{"compound": "Lu4(BO3)2(CO3)3", "space_group": "#15", "method": "r2SCAN", "ρ_calc [g/cm^3]": 5.69, "atomization energy per atom [eV per atom]": 6.71}
{"compound": "stannite Cu2CdSnSe4", "space_group": "I-42m", "observed": "density = 5.76 g/cm³ (tetragonal)", "method": "r2SCAN+rVV10", "ρ_calc [g/cm^3]": 5.79, "formation energy ΔE_cp relative to the most competing phases [meV per atom]": 9, "atomization energy per atom [eV per atom]": 3.42}
{"compound": "bismuth metasilicate (Bi2SiO5)", "space_group": "#36", "method": "r2SCAN", "computed lowest direct bandgap [eV]": 3.31}
{"compound": "Ta2O3(SeO4)2", "space_group": "#166", "method": "HSE06", "computed E_gap [eV]": 4.45}
{"compound": "Zr6PbBi", "space_group": "Pm-3", "method": "PBEsol", "computed E_gap [eV]": 0.00}
{"compound": "BaAg2P2", "space_group": "I4/mmm", "method": "r2SCAN", "enthalpy of formation [eV per atom]": -0.54}
{"compound": "NaYS2", "space_group": "R-3m", "method": "r2SCAN+rVV10", "static k value": 11.9}
{"compound": "In3PS2", "space_group": "#156", "method": "r2SCAN+rVV10", "electron density-of-states effective mass [m_e]": 0.13, "electron effective mass in the lightest direction [m_e]": 0.09, "electron effective mass in the heaviest direction [m_e]": 0.17, "CB to CB+1 separation ΔE at the CBM k-point [eV]": 1.45, "density of states effective mass of holes m_dh [m_e]": 0.71, "hole effective mass in the lightest direction [m_e]": 0.12}
{"compound": "RbLiMo3O10", "space_group": "Pmma", "method": "r2SCAN", "net magnetic moment μ [μ_B/atom]": 0.00}
{"compound": "NaSb(BO3)2", "space_group": "#148", "method": "r2SCAN", "cell volume per atom [Å³ per atom]": 10.7}
{"compound": "Li2CeIBr5", "space_group": "#8", "method": "HSE06", "computed E_gap [eV]": 2.18}
{"compound": "rock-salt lead telluride", "space_group": "#225", "method": "r2SCAN+rVV10", "net magnetic moment μ [μ_B/atom]": 0.00}
{"compound": "Li2MnF4", "space_group": "Cmmm", "method": "r2SCAN+U", "cell volume per atom [Å³ per atom]": 11.1}
{"compound": "Re3Tc", "space_group": "#221", "method": "LDA", "ρ_calc [g/cm^3]": 19.13, "N(E_F) [per eV per atom]": 0.92}
{"compound": "GaSnO(BO3)", "space_group": "Pnma", "method": "r2SCAN+rVV10", "net magnetic moment μ [μ_B/atom]": 0.00}
{"compound": "BeGeN2", "space_group": "#26", "method": "r2SCAN", "average LO phonon energy [meV]": 106}
{"compound": "Pb2FeVO6", "space_group": "#6", "method": "r2SCAN+U", "enthalpy of formation [eV per atom]": -1.81}
{"compound": "BiThO3(IO3)", "space_group": "#7", "method": "r2SCAN+D4", "enthalpy of formation [eV per atom]": -1.87}
{"compound": "Ca3PbTi4O12", "space_group": "#6", "method": "HSE06", "computed E_gap [eV]": 2.95}
{"compound": "Pd2AgH2", "space_group": "#156", "method": "r2SCAN", "net magnetic moment μ [μ_B/atom]": 0.00}
{"compound": "TiCrSi4", "space_group": "#22", "method": "r2SCAN", "cell volume per atom [Å³ per atom]": 12.9}
{"compound": "CuZnTeI", "space_group": "#25", "method": "PBE", "ρ_calc [g/cm^3]": 5.42, "formation energy ΔE_cp relative to the most competing phases [meV per atom]": 86, "atomization energy per atom [eV per atom]": 2.37}
{"compound": "RaHBr", "space_group": "#129", "method": "HSE06", "computed lowest direct bandgap [eV]": 4.44}
{"compound": "Ba2NiIrBr", "space_group": "#187", "method": "r2SCAN+rVV10", "cell volume per atom [Å³ per atom]": 28.3}